crystal & symmetry & theory & remark & net magnetic moment μ [μB per atom] \\
\hline
MnGaAl$_{2}$Sb$_{3}$Se & R3m & HSE06 hybrid DFT & - & 0.00 \\
Li$_{5}$Ti$_{10}$VO$_{20}$ & I$\bar{4}$ & r2SCAN meta-GGA & - & 0.00 \\
V$_{5}$Si$_{2}$N$_{8}$ & P$\bar{6}$m2 & r2SCAN meta-GGA & the magnetic order is undecided & 0.04 \\
MnPt$_{3}$O$_{6}$ & Cmmm & r2SCAN+U & - & 0.00 \\
Y$_{3}$GaTe$_{6}$ & Cmc2$_{1}$ & r2SCAN meta-GGA & - & 0.00 \\
YFe$_{2}$B$_{2}$ & I4/mmm & r2SCAN meta-GGA & the magnetic order is undecided & 0.59 \\
SiBS$_{3}$ & Cmc2$_{1}$ & HSE06+D3 & - & 0.00 \\
TiSnO$_{3}$ & P$\bar{3}$1c & r2SCAN meta-GGA & - & 0.00 \\
Hg$_{3}$Zn$_{3}$Se$_{2}$S$_{4}$ & P$\bar{4}$m2 & r2SCAN+rVV10 & - & 0.00 \\
Cd$_{2}$Ge$_{2}$AsP$_{3}$ & C2 & r2SCAN meta-GGA & - & 0.00 \\
Al$_{2}$TiV$_{2}$O$_{10}$ & P$\bar{1}$ & r2SCAN+U & - & 0.00 \\
NaPb$_{2}$Mn$_{2}$V$_{3}$O$_{12}$ & I$\bar{4}$2d & r2SCAN+U & - & 0.00 \\
ScHfN$_{2}$ & P4/nmm & r2SCAN meta-GGA & - & 0.00 \\
Ba$_{4}$Zr$_{3}$TiO$_{12}$ & P4/mmm & r2SCAN meta-GGA & - & 0.00 \\
B2Te2O9 & Pnnn & HSE06 hybrid DFT & - & 0.00 \\
Ta$_{2}$WC$_{3}$ & P6$_{3}$/mmc & r2SCAN meta-GGA & - & 0.00 \\
cubic perovskite lithium barium fluoride & - & HSE06 hybrid DFT & - & 0.00 \\
TlPbZrTaO$_{6}$ & Aem2 & HSE06 hybrid DFT & - & 0.00 \\
ZnIn$_{4}$ON$_{4}$ & Cmc2$_{1}$ & r2SCAN+rVV10 & - & 0.00 \\
SmLu$_{3}$Al$_{2}$O$_{9}$ & P2$_{1}$/c & r2SCAN meta-GGA & 4f moments left out & 0.00 \\
MgGaF3 & P4mm & r2SCAN meta-GGA & - & 0.00 \\
Ta4Co4AlGe3 & P-43m & r2SCAN meta-GGA & - & 0.00 \\
zirconium tritelluride & Cmcm & r2SCAN+D4 & - & 0.00 \\
CuAsTe$_{2}$ & Pnma & HSE06+D3 & - & 0.00 \\